DFT results

1. AlWReO8 (P3m1, #156): r2SCAN+rVV10 calculated E_g^dir 3.55 eV, calculated fundamental gap including spin–orbit effects 3.45 eV
2. Na4P4O12·4H2O (P-1): r2SCAN shifted to the HSE06 gap direct absorption onset at α = 1 μm⁻¹ 7.66 eV, calculated offset of the absorption onset above the band gap 0.54 eV, direct absorption onset at α = 10 μm⁻¹ 8.87 eV, direct optical absorption coefficient α at λ = 589 nm 0.00 per μm, ideal solar cell efficiency η (thickness L = 0.5 μm, direct absorption) 0.0 %
3. C5H5N6NaO (P21/c, #14): r2SCAN+rVV10 average QTAIM atomic volume of Na 8.9 Å3, average QTAIM atomic volume of C 8.6 Å3, average QTAIM atomic volume of O 20.6 Å3, average QTAIM atomic volume of N 14.1 Å3, average QTAIM atomic volume of H 4.5 Å3
4. Sc2ZrCu3 (Cmmm, #65): r²SCAN 3d-projected electron count per Sc site in the occupied bands 1.9, centroid of the occupied Sc 3d PDOS (E_F = 0) -1.94 eV, 4d-projected electron count per Zr site in the occupied bands 3.3, centroid of the occupied Zr 4d PDOS (E_F = 0) -2.02 eV, 3d-projected electron count per Cu site in the occupied bands 9.7, centroid of the occupied Cu 3d PDOS (E_F = 0) -3.39 eV
5. Y2Ni3CuGe4 (P-4m2, #115): r²SCAN L* value 71, redness (a*) 6, CIE b* 2, CIELAB chroma 6
6. Ti3ON (R3c, #161): r²SCAN Im ε_inter at ħω = 3 eV 16, Im ε_inter at ħω = 5 eV 6.3
7. Sc2Pd9Te (P4/mmm, #123): r²SCAN second-order elastic constant C11 213 GPa, second-order elastic constant C12 128 GPa, second-order elastic constant C13 126 GPa, second-order elastic constant C33 198 GPa, second-order elastic constant C44 58.8 GPa, second-order elastic constant C66 77.1 GPa
8. MgZrPt (Pnma): r²SCAN average QTAIM atomic volume of Mg 5.9 Å3, average QTAIM atomic volume of Zr 15.8 Å3, average QTAIM atomic volume of Pt 35.6 Å3
9. La2PdIn (P4/mmm, #123): r²SCAN 5s-projected electron count per In site in the occupied bands 1.2, centroid of the occupied In 5s PDOS (E_F = 0) -5.26 eV, 5p-projected electron count per In site in the occupied bands 2.0, centroid of the occupied In 5p PDOS (E_F = 0) -1.42 eV
10. KCaFeCl5 (C2/c, #15): r2SCAN+U+rVV10 volume 28 Å^3/atom
11. Ba4MgCd (P4/mmm, #123): r²SCAN volume 49 Å^3/atom
12. Sr2Ag4BiSb3 (P-4m2): r2SCAN+rVV10 worst-axis ρ_0λ 189 ×10⁻¹⁶ Ω m²
13. HfNb2C3 (P-3m1, #164): r²SCAN bulk modulus B_0 289 GPa
14. Sc2Zr4Ga3C3 (C2/c): r²SCAN electric field gradient (EFG) V_zz at scandium nuclei 2.66 ×10²¹ V/m², asymmetry parameter of the electric field gradient at Sc 0.01, abs(C_Q) for Sc 14.2 MHz, maximum scandium nuclear quadrupole resonance (NQR) frequency 3.03 MHz
15. La3Pd6Ga2 (Im-3m, #229): r²SCAN formation enthalpy -0.8 eV/atom
16. HfZn5 (Cmmm, #65): r²SCAN Im ε_inter at ħω = 3 eV 16, Im ε_inter at ħω = 5 eV 8.8
17. MgCdTe2 (R3m, #160): r2SCAN shifted to the HSE06 gap+SOC calculated offset of the absorption onset above the band gap 0.12 eV, direct absorption onset at α = 10 μm⁻¹ 3.22 eV, direct optical absorption coefficient α at λ = 589 nm 1.2 per μm, ideal solar cell efficiency η (thickness L = 0.5 μm, direct absorption) 20.4 %
18. Mg6Ir5In (Cmmm, #65): r²SCAN average Bader charge of Mg 1.61 e, average Bader charge of Ir -1.88 e, average Bader charge of In -0.27 e
19. Mg2Ag3Au3 (Immm): r²SCAN Im ε_inter at ħω = 0.5 eV 77, Im ε_inter at ħω = 0.75 eV 67, Im ε_inter at ħω = 1 eV 47, Im ε_inter at ħω = 1.25 eV 24, Im ε_inter at ħω = 1.5 eV 15, Im ε_inter at ħω = 2 eV 6.1
20. Rb3Bi3NpS8 (R-3m, #166): r2SCAN+rVV10 formation enthalpy -1.1 eV/atom
21. InGa2N3 (Cc): HSE calculated energy gap 1.9 eV
22. Re2C (P63/mmc, #194): r²SCAN real part of the dielectric function at 633 nm 14, imaginary part of the relative permittivity at 633 nm 15
23. Cs2MnTiS4 (Fddd, #70): r2SCAN+rVV10 VB1–VB2 splitting in the spin channel of the VBM 0.11 eV
24. Pd2Te (Pnma, #62): r²SCAN volume 19 Å^3/atom